Mg7Ga4 [P-6m2] by TM → mean density of states in a window of roughly ±0.4 eV centred on EF 0.320 states/eV per atom